First-principles data

Q: What does r2SCAN meta-GGA give for TiPdPtZn (I-4m2)?
A: The nearest-neighbour bond length d(Pd–Zn) is 2.71 angstrom, the nearest-neighbour bond length d(Ti–Pd) is 2.71 angstrom and the nearest-neighbour bond length d(Ti–Pt) is 2.71 angstrom.

Q: What does r2SCAN meta-GGA give for Ge₂Rh₃Y (Imma)?
A: The nearest-neighbour bond length d(Rh–Ge) is 2.45 angstrom and the nearest-neighbour bond length d(Y–Rh) is 3.12 angstrom.

Q: What does r2SCAN meta-GGA give for Cu₂Zn₃Zr (P6₃/mmc)?
A: The nearest-neighbour bond length d(Cu–Zn) is 2.47 angstrom, the first-neighbor distance r(Zn–Zn) is 2.63 angstrom and the nearest-neighbour bond length d(Zr–Cu) is 2.75 angstrom.

Task: estimate the r2SCAN meta-GGA result for AuInLa₆ (I4/mmm).
Answer: nearest-neighbour bond length d(La–Au) 3.33 angstrom, nearest-neighbour bond length d(La–In) 3.33 angstrom and first-neighbor distance r(La–La) 3.37 angstrom

Task: estimate the r2SCAN+rVV10 result for Cl₆LiRbTc (P3̄1c).
Answer: nearest-neighbour bond length d(Tc–Cl) 2.36 angstrom, nearest-neighbour bond length d(Li–Cl) 2.52 angstrom and nearest-neighbour bond length d(Rb–Cl) 3.23 angstrom

Task: estimate the r2SCAN meta-GGA result for Al₄NiRhY₂ (Amm2).
Answer: nearest-neighbour bond length d(Ni–Al) 2.44 angstrom, nearest-neighbour bond length d(Rh–Al) 2.54 angstrom, nearest-neighbour bond length d(Y–Ni) 2.82 angstrom and nearest-neighbour bond length d(Y–Rh) 2.82 angstrom

Task: estimate the r2SCAN meta-GGA result for AuInS2 (P2/c).
Answer: nearest-neighbour bond length d(Au–S) 2.31 angstrom and nearest-neighbour bond length d(In–S) 2.58 angstrom

Task: estimate the r2SCAN+rVV10 result for C₁₂H₁₄N₄O₆ (P1̄).
Answer: nearest-neighbour bond length d(H–O) 1.01 angstrom, nearest-neighbour bond length d(C–H) 1.08 angstrom, nearest-neighbour bond length d(C–O) 1.22 angstrom and nearest-neighbour bond length d(C–N) 1.34 angstrom

Task: estimate the r2SCAN meta-GGA result for InIr₄Si₃Y₂ (P4̄m2).
Answer: nearest-neighbour bond length d(Ir–Si) 2.32 angstrom, nearest-neighbour bond length d(Ir–In) 2.59 angstrom and nearest-neighbour bond length d(Y–Ir) 3.11 angstrom

Q: What does r2SCAN meta-GGA give for AlPd₅Sc₄ (P4/mmm)?
A: The nearest-neighbour bond length d(Pd–Al) is 2.70 angstrom and the nearest-neighbour bond length d(Sc–Pd) is 2.82 angstrom.

Task: estimate the r2SCAN meta-GGA result for Pd₂SrZn₅ (Immm).
Answer: nearest-neighbour bond length d(Pd–Zn) 2.45 angstrom and nearest-neighbour bond length d(Sr–Pd) 3.22 angstrom

Q: What does r2SCAN meta-GGA give for B₂Ca₂Rh₅Ti (P4/mbm)?
A: The nearest-neighbour bond length d(Rh–B) is 2.20 angstrom, the nearest-neighbour bond length d(Ti–Rh) is 2.69 angstrom and the nearest-neighbour bond length d(Ca–B) is 2.76 angstrom.

Q: What does r2SCAN meta-GGA give for Y10RuAl3 (P63/mmc)?
A: The nearest-neighbour bond length d(Y–Ru) is 2.77 angstrom and the nearest-neighbour bond length d(Y–Al) is 3.05 angstrom.

Task: estimate the r2SCAN meta-GGA result for B₂Dy₃Ni₇ (P6₃/mmc).
Answer: nearest-neighbour bond length d(Ni–B) 2.03 angstrom, first-neighbor distance r(Ni–Ni) 2.50 angstrom and nearest-neighbour bond length d(Dy–Ni) 2.89 angstrom

Task: estimate the r2SCAN meta-GGA result for In₃Zn₃Zr₂ (Pmmm).
Answer: nearest-neighbour bond length d(Zn–In) 2.89 angstrom and nearest-neighbour bond length d(Zr–Zn) 2.96 angstrom

Task: estimate the r2SCAN+rVV10 result for VMoTeSe3 (P3m1).
Answer: nearest-neighbour bond length d(V–Se) 2.50 angstrom, nearest-neighbour bond length d(Mo–Se) 2.53 angstrom and nearest-neighbour bond length d(Mo–Te) 2.71 angstrom

Q: What does r2SCAN+rVV10 give for Pb2U3S8 (C2/m)?
A: The nearest-neighbour bond length d(U–S) is 2.64 angstrom and the nearest-neighbour bond length d(Pb–S) is 2.94 angstrom.

Q: What does r2SCAN meta-GGA give for InGa2Ge2 (I4/mmm)?
A: The first-neighbor distance r(Ge–Ge) is 2.49 angstrom, the nearest-neighbour bond length d(Ga–Ge) is 2.63 angstrom and the nearest-neighbour bond length d(In–Ga) is 3.40 angstrom.

Task: estimate the r2SCAN+rVV10 result for Ag3(AsF6)F2 (C222).
Answer: nearest-neighbour bond length d(As–F) 1.72 angstrom and nearest-neighbour bond length d(Ag–F) 2.12 angstrom

Q: What does r2SCAN+rVV10 give for CdNa₃SbSe₄ (P2₁/c)?
A: The nearest-neighbour bond length d(Sb–Se) is 2.52 angstrom, the nearest-neighbour bond length d(Cd–Se) is 2.64 angstrom and the nearest-neighbour bond length d(Na–Se) is 2.92 angstrom.

Task: estimate the r2SCAN meta-GGA result for Fe₈Mo₃Nb (P3m1).
Answer: first-neighbor distance r(Fe–Fe) 2.37 angstrom, nearest-neighbour bond length d(Mo–Fe) 2.75 angstrom and nearest-neighbour bond length d(Nb–Fe) 2.82 angstrom

Task: estimate the r2SCAN meta-GGA result for AuLa₂Pt₄Sn₃ (P4̄m2).
Answer: nearest-neighbour bond length d(Pt–Sn) 2.57 angstrom, nearest-neighbour bond length d(Pt–Au) 2.71 angstrom and nearest-neighbour bond length d(La–Pt) 3.41 angstrom

Task: estimate the r2SCAN meta-GGA result for ScZrNi (Pnma).
Answer: nearest-neighbour bond length d(Zr–Ni) 2.51 angstrom and nearest-neighbour bond length d(Sc–Ni) 2.55 angstrom

Q: What does r2SCAN meta-GGA give for As₂K₄O₇ (C2/c)?
A: The nearest-neighbour bond length d(As–O) is 1.66 angstrom and the nearest-neighbour bond length d(K–O) is 2.60 angstrom.